First-principles data

crystal, space group, case, theory, remark, result, observed
HfTiMoPd, "P4mm, tetragonal", (001)-plane biaxial strain: +2.4%, DFT-r2SCAN, -, "density of states within about 0.2 eV of the Fermi level 0.686 states/eV per atom; mean Fermi velocity 3.872 10⁵ m/s; energy relative to the unstrained cell 18.45 meV/atom; mean in-plane stress, positive in tension 7.155 GPa", -
TaNbN, "Cm, monoclinic", (001)-plane biaxial strain: +0.75%, DFT-PBEsol, -, "density of states within about 0.2 eV of the Fermi level 0.367 states/eV per atom; mean in-plane stress, positive in tension 3.387 GPa", -
CoAuCu2In8, I4/mmm, -, DFT-r2SCAN, -, energy of formation -0.09 eV per atom, -
PbS2O8, C2/m, -, DFT-HSE06, -, calculated smallest direct gap 2.470 eV; median energy of the optical transitions 9.629 eV, -
MnP-type VS, -, "[100] axis strained by +1.6%, remaining dimensions unchanged", SevenNet-l3i5 (machine-learned potential), -, "energy relative to the unstrained cell 2.317 meV/atom; uniaxial stress, positive in tension 3.365 GPa", -
MnFe8Co3Pd4, P4mm, -, DFT-r2SCAN, -, elastic constant C13 146.8 GPa; elastic constant C33 219.3 GPa; elastic constant C44 111.6 GPa; largest spin moment on one atom 3.470 μB; Poisson's ratio (Hill average) 0.300; longitudinal speed of sound in a polycrystal 5.607 km/s, -
MoWB, "P4/mbm, tetragonal", -, HISS, -, density of states within about 0.4 eV of the Fermi level 0.397 states/eV per atom, -
Ge13C3, "R3m, rhombohedral", -, r2SCAN-L, -, density of states within about 0.4 eV of the Fermi level 0.071 states/eV per atom, -
Au4CuBi4, "I-42m, tetragonal", -, DFT-HSE06, -, energy of formation 0.05 eV per atom, -
MnCo2Ge, "Fm-3m, cubic", (001)-plane biaxial strain: -3%, MS-PBEl, -, net moment 1.25 μB per atom, "unstrained MnCo2Ge (Heusler, Fm-3m): saturation moment per atom = 1.23 μB"
V3Nb2, "R-3m, rhombohedral", -, DFT-PBEsol, -, calculated band gap 0.00 eV, -
Li3CuF6, "R3, rhombohedral", -, DFT-r2SCAN, -, energy of formation -2.63 eV per atom, -
ZrNi3Ge2Si2, "Pm, monoclinic", -, DFT-r2SCAN, -, lattice constant a 5.061 Å; lattice constant b 3.780 Å; lattice constant c 6.117 Å; density 6.802 g/cm³; mean distance to the nearest neighbour 2.359 Å; β of the conventional cell 102.0 °, -
MgIn2SnN4, "Pmm2, orthorhombic", -, PET-MAD-S 1.6 (machine-learned potential), without LO-TO splitting, top optical phonon 649 cm⁻¹, -
Nb5Te2, "I4/mmm, tetragonal", -, MS0, -, density of states within about 0.2 eV of the Fermi level 0.837 states/eV per atom, -
LuPd3Au, "P-1, triclinic", -, PET-OMAD-S (machine-learned potential), -, energy of formation -0.55 eV per atom, -